Simulation summary

Task: estimate the DFT-r2SCAN result for rock salt ZnO with Na on 4.17% of the cation sites and compensating vacancies on 2.08% of the O sites (stress-free, one quasi-random Zn46Na2O47 cell) (remark: not checked against measurements).
Answer: lattice constant a 4.277 Å

Q: What does r²SCAN+rVV10 give for the band of the rock of NH2 bonded to Si (the 2nd highest in wavenumber of 3 such; one mode per cell) at the reacting site after the step N-H* + Hf(NEtMe)4 → N-Hf(NEtMe)3* + HNEtMe on β-Si3N4(0001) with 6.0 NH2 and 6.0 NH per nm² (1.5 nm² cell) (remark: not checked against measurements; the product may have lower forms)?
A: The infrared intensity (per cell, field normal to the surface) is 4.7 km/mol.

Task: estimate the harmonic transition-state theory on r²SCAN+rVV10//rev-vdW-DF2 result for the dissociation of adsorbed Al(CH₃CH(CH₂)CH₃)3Br into adsorbed Al(CH₃CH(CH₂)CH₃)2Br and adsorbed CH₃CH(CH₂)CH₃ on Al-terminated D0₂₃-ZrAl₃(110) (remark: the same calculation in rev-vdW-DF2 missed its lab check on barriers; only an estimate, as no saddle converged).
Answer: log10 of the forward rate constant in s⁻¹ (200 °C) 8.9, log10 of the forward rate constant in s⁻¹ (300 °C) 9.6, log10 of the forward rate constant in s⁻¹ (400 °C) 10.0 and log10 of the backward rate constant in s⁻¹ (300 °C, per site at unit coverages) 3.7

Q: What does r²SCAN+rVV10 give for Ta(NMe2)5 adsorbed on hydroxylated monoclinic HfO2(001), with 7.6 bridging OH per nm² (0.95 intact molecules per nm²)?
A: The net Bader charge on the adsorbate is 0.02 e and the vacuum level shift on adsorption is -0.50 eV.

Q: What does r²SCAN+rVV10 give for a single F atom adsorbed on Rh(100) (remark: the program warned about an electronic state)?
A: The distance to the nearest Rh atom (at its lowest site) is 2.08 Å, the height above the clean surface's outermost atom (at its lowest site) is 1.60 Å, the Bader charge (at its lowest site) is -0.64 e and the magnitude of its Hirshfeld spin moment (at its lowest site) is 0.00 μB.

Task: estimate the r²SCAN+rVV10 result for the band of the rock of CH3 bonded to C (mixed with the wag of CH2 bonded to C and three Mo; C-C stretch of CH3 bonded to C; the higher in wavenumber of 2 such; one mode per cell) at the reacting site before the step Et* + H* → C2H6 (earlier: C2H6 dissociates at a bond to H) on clean (110) surface of molybdenum (A_cell = 1.1 nm²) (remark: not checked against measurements).
Answer: infrared intensity (per cell, field normal to the surface) 0.0 km/mol

Q: What does DD-r²SCAN give for the Al(Si)–Ga(Si) pair in diamond cubic Si (net magnetization 1 μB (q = -1), 0 μB (q = -2)) (remark: the pair isn't bound at some charges)?
A: The mass-weighted displacement ΔQ between the charge states (-1/-2) is 1.59 amu^½ Å and the largest displacement of an atom between the charge states (-1/-2) is 0.13 Å.

Q: What does ωB97M-V//ωB97X-D3(BJ) give for the gas-phase silylation Ir(hfac)(CO)2 + Si2H6 → Ir(SiH3)(CO)2 + SiH3OC(CF3)(CHC(CF3)(O)) (hfac: hexafluoroacetylacetonate) (remark: not checked against measurements)?
A: The transition-state enthalpy at 298 K (relative to the separated reactants, singlet path, step 2 of 2) is 51.1 kJ/mol.

Q: What does DFT-r2SCAN give for a Mo_Al substitutional defect at the Σ5 (310)[001] symmetric tilt GB in CuAl₂ (θ) (solute on the Al site 2.2 Å away from the interface plane, boundary area of 0.91 nm² per solute atom) (remark: not checked against measurements)?
A: The segregation energy from a substitutional site in bulk CuAl2 (negative if bound) is -0.03 eV.

Task: estimate the DFT-HSE06 result for the Moᵢ defect in orthorhombic Sb₂Se₃ [Pnma] (remark: a lower state may be missing; less sure for a partly filled d or f shell; a charge may not be stable; an unsure finite-size correction; this method missed its lab check).
Answer: transition level above valence band (+6/+5) 0.04 eV and transition level below conduction band (+6/+5) 1.41 eV

Task: estimate the CCSD(T)//ωB97X-D3(BJ) result for the gas-phase dissociative ionization e⁻ + SiMe3(NEtMe) → SiMe3⁺ + NEtMe + 2 e⁻ (remark: not checked against measurements).
Answer: thermochemical threshold energy at 0 K 10.36 eV

Task: estimate the PBEsol on HSE06 geometries result for Se on C's site in 4H-SiC [P63mc] (4H polytype, charge +1, spin 1/2, on the hexagonal site of C, about Cs symmetry, nucleus: Si with 4 C at 1.87 to 1.90 Å, 3.14 Å from the atom with the most spin, mean of 2 alike) (remark: rough, as it's sensitive to the k-mesh; the isotropic part lacks core polarization).
Answer: isotropic ²⁹Si hyperfine coupling a -22.8 MHz and axial ²⁹Si hyperfine coupling b (A∥ = a + 2b) -1.28 MHz

Task: estimate the HISS + one-dimensional multiphonon theory with HSE06 coupling result for the Ir(Al) defect in wurtzite AlN [P6₃mc] (total magnetic moment 2 μB for q = -2 and 1 μB for q = -3, metastable configuration at q = -3) (remark: the carrier changes its orbital on the way; from an extrapolated curve; depends on where the coupling is taken; such values missed their lab check badly, and real capture can be far faster).
Answer: direct multiphonon capture cross-section at 300 K (electron capture at charge -2) 1.2e-18 cm²

Task: estimate the DFT-HSE06 result for the P(Si)–P(Si) pair in sinoite (Si₂N₂O) (charge -1, spin 1/2, about C1 symmetry, nucleus: O with 2 Si at 1.62 Å, 3.16 Å from the atom with the most spin) (remark: this charge is never the stable one).
Answer: isotropic ¹⁷O hyperfine coupling a -15.3 MHz, axial ¹⁷O hyperfine coupling b (A∥ = a + 2b) -3.48 MHz, quadrupole coupling eQVzz/h of ¹⁷O -5.54 MHz, field-gradient asymmetry η 0.27, net spin on the atom (in its Voronoi cell) 0.038 electrons and net s spin on the atom (in its PAW sphere) 0.002 electrons

Q: What does DD-PBE0 on HSE06 geometries give for the Sc(Hf) defect in ordered Hf₀.₅Zr₀.₅O₂ [Pc] (polar orthorhombic phase, Hf and Zr in alternate (001) planes, charge 0, spin 1/2, about C1 symmetry, nucleus: Sc with 7 O at 2.11 to 2.32 Å, part of the defect, 2.16 Å from the atom with the most spin) (remark: transition-metal guests' couplings missed their lab check; a lower, rearranged state exists)?
A: The isotropic ⁴⁵Sc hyperfine coupling a is -14.0 MHz and the axial ⁴⁵Sc hyperfine coupling b (A∥ = a + 2b) is -0.30 MHz.

Task: estimate the PBE0-D3(BJ)//ωB97X-D3(BJ) result for the product complex of the gas-phase protolysis Cu(iPr-amd) + CH3CH(CH3)OH → Cu(CH3CH(CH3)O) + HiPr-amd (singlet; HiPr-amd: N,N'-diisopropylacetamidine, iPr-amd: N,N'-diisopropylacetamidinate) (remark: not checked against measurements).
Answer: enthalpy at 298 K relative to the separated reactants -150.4 kJ/mol

Q: What does ωB97M-V/C-PCM//B3LYP-D4 give for acid hydrolysis of the Si–O bond in the SiGe cluster model SiH(GeH₃)₂-OH by aqueous H₃O⁺ (associative attack at 1 molar etchant, with 3 more water molecules included explicitly) (remark: this method missed its lab check; probably too high, as the hydronium must stay beside the bond)?
A: The Gibbs energy of the reactant complex relative to the separated reactants (25 °C) is 38.4 kJ/mol, the Gibbs energy of the first transition state relative to the separated reactants (Si-O forms and H transfer, 25 °C) is 52.6 kJ/mol, the Gibbs energy of the intermediate relative to the separated reactants (adduct, 25 °C) is 49.5 kJ/mol and the Gibbs energy of the second transition state relative to the separated reactants (Si-O breaks and H transfer, 25 °C) is 52.4 kJ/mol.

Q: What does PBEsol on r²SCAN geometries give for a recoiling Sb atom in Sb2Te3 (tetradymite structure, bonded to 6 Te, 140-atom cell at 0 K, at r2SCAN+rVV10's lattice, kicked along [-0.38 -0.62 1 0.15], 31° from pointing at a bonded neighbour, on a line that passes 1.5 Å from the Te atom 2.6 Å ahead, one trajectory after a recoil of 7.57 eV) (remark: not checked against measurements)?
A: The energy stored in the relaxed damage is 0.99 eV.

Q: What does HSE06 on r²SCAN geometries give for an O atom (bonded to 3 In and 1 Zn at 2.00 to 2.28 Å) in amorphous oxide with a metal composition of In:Ga:Zn = 2:1:3 (pristine, quenched model 7) (remark: such values missed their lab check; a learned potential made the glass)?
A: The quadrupole coupling C_Q of ¹⁷O is -1.90 MHz.

Task: estimate the HISS result for the Cd(Ga)–V(Ga) pair in α-GaN (net magnetization 2 μB (q = -2), 1 μB (q = -3)) (remark: the pair isn't bound at some charges; such values missed their lab check).
Answer: vertical emission energy if radiative (electron capture at charge -2) 0.76 eV, vertical photoionization energy (electron release from charge -3) 2.19 eV, vertical emission energy if radiative (hole capture at charge -3) 1.87 eV and vertical photoionization energy (hole release from charge -2) 3.29 eV

Task: estimate the DFT-PBEsol result for Rh randomly substituted for Ir in Ir [Fm3̄m] (N_defects/N_sites = 5.8/100).
Answer: shortest distance from Rh to the nearest Rh 2.71 Å, shortest distance from Rh to the nearest Ir 2.70 Å and shortest distance from Ir to the nearest Ir 2.69 Å

Task: estimate the optB86b-vdW result for a stack of 6 WS₂ monolayers in AbA/BcB/AbA/BcB/CaC/AbA order from the bottom (stacking order: bottom → top, anions: uppercase) (remark: not checked against measurements).
Answer: spacing between the facing atomic planes of layers 1 and 2 (from the bottom) 3.067 Å, spacing between the facing atomic planes of layers 2 and 3 (from the bottom) 3.066 Å, spacing between the facing atomic planes of layers 3 and 4 (from the bottom) 3.066 Å, spacing between the facing atomic planes of layers 4 and 5 (from the bottom) 3.065 Å and spacing between the facing atomic planes of layers 5 and 6 (from the bottom) 3.067 Å

Task: estimate the rev-vdW-DF2 result for solid Fe(C18H26Si) (C18H26Si has SMILES CC1(C)C=C[C-]([Si](C)(C)[C-]2C=CC(C)(C)C=C2)C=C1) (crystalline molecular solid, P21/c symmetry, primitive-cell Z = 4).
Answer: mean Fe-C bond length 2.069 Å, shortest intermolecular H-H contact 2.13 Å, shortest intermolecular C-H contact 2.75 Å and shortest intermolecular Si-H contact 3.35 Å

Q: What does PBEsol on HSE06 geometries give for the Bi(Si) defect in alpha-quartz SiO₂ (charge 0, spin 1/2, about C1 symmetry, nucleus: Si with 4 O at 1.59 to 1.63 Å, 1.62 Å from the atom with the most spin) (remark: the isotropic part lacks core polarization)?
A: The isotropic ²⁹Si hyperfine coupling a is 6.14 MHz and the axial ²⁹Si hyperfine coupling b (A∥ = a + 2b) is -1.15 MHz.

Task: estimate the DFT-HSE06 result for Ge on Y's site next to interstitial O in cubic Y2O3 [Ia-3] (in its lowest form at each charge) (remark: not checked against measurements).
Answer: change in formation energy at a hydrostatic volume change of -1.5% (charge +1, Fermi level at the valence band top) -75 meV, change in formation energy at a hydrostatic volume change of +1.5% (charge +1, Fermi level at the valence band top) 66 meV, change in formation energy at -2% biaxial strain in the (001) plane in the most favourable orientation (charge +1, Fermi level at the valence band top) -107 meV, change in formation energy at +2% biaxial strain in the (001) plane in the most favourable orientation (charge +1, Fermi level at the valence band top) 92 meV, change in formation energy at -1% strain under uniaxial stress along [110] in the most favourable orientation (charge +1, Fermi level at the valence band top) -47 meV and change in formation energy at +1% strain under uniaxial stress along [110] in the most favourable orientation (charge +1, Fermi level at the valence band top) -12 meV

Q: What does optB88-vdW//rev-vdW-DF2 give for the reaction SiF2I2* → SiFI2* + F* on Mo/Si-terminated tetragonal MoSi2(110) (remark: not checked against measurements)?
A: The reaction energy (each species adsorbed separately) is -0.31 eV.

Q: What does rev-vdW-DF2//r²SCAN+rVV10 give for the removal of one surface atom as GeI2(g) on Ge(100) slab with I surface coverage of 7.8 atoms per square nanometre, built from the bare p(2×2) surface with buckled dimers (A = 1.28 nm² per surface cell) (remark: not checked against measurements; a rebuilt layer, which a real surface needn't reach; an upper bound)?
A: The removal energy (at the easiest site found, with any ligands taken from the surface) is 0.72 eV.

Task: estimate the DFT-HSE06 result for Mg substitutional at the S site of freestanding single-layer 2H-MoS₂.
Answer: most stable charge with Fermi level in mid gap 0.00 e, highest stable charge 1 e and lowest stable charge -1 e

Q: What does ωB97M-V/SMD//B3LYP-D4 give for the second intermediate in the aqueous cleavage of the Ge-N bond of GeF3-NH2 (a cluster model of the oxidised surface of a nitride of Ge) by HF (3 further explicit waters, etchant at 1 mol/L, associative path; at this point: adduct)?
A: The Ge-N Wiberg bond order (bond to the leaving group) is 0.61, the intrinsic atomic orbital charge on the central Ge is 1.93 e and the intrinsic atomic orbital charge on the leaving N is -0.77 e.

Task: estimate the DFT-PBEsol result for polar o-phase ZrO₂ (Pca2_1) doped with Sr on 3.12% of cation sites, with 1.56% of the O sites vacant for charge compensation and a further 1.56% vacant uncompensated (cell and ions relaxed to zero stress, single Zr₃₁SrO₆₂ SQS cell) (remark: not checked against measurements).
Answer: mean static permittivity (at fixed strain) 27.0, mean optical permittivity 5.67, static permittivity along the long axis a (at fixed strain) 23.0, static permittivity along b (at fixed strain) 28.5 and static permittivity along the polar axis c (at fixed strain) 29.4

Task: estimate the DFT-PBEsol result for adsorbed atomic Br on the (111) surface of Cu [Fm-3m] (unreconstructed, with the A step (close-packed, with a square microfacet), on the vicinal (557) surface with terraces 12.4 Å wide, one Br per 7.6 Å of step, with Br in the terrace's middle, in an fcc hollow, bonded to 3 Cu of the terrace).
Answer: height above the unrelaxed terrace 1.96 Å and shortest Br-Cu distance 2.46 Å

Task: estimate the HSE06+rVV10 on r²SCAN+rVV10 geometries result for one scandium atom on an unsupported 1H-MoSe₂ monolayer with two neighbouring columns of selenium removed (adatom binding site, substrate supercell of 77 atoms).
Answer: highest filled level relative to the vacuum (on the atom's side) -5.00 eV and lowest empty level relative to the vacuum (on the atom's side) -4.34 eV